## Pb6SSe5 in C2/m
GGA-PBEsol results
average volume per atom: 27.8 Å³ per atom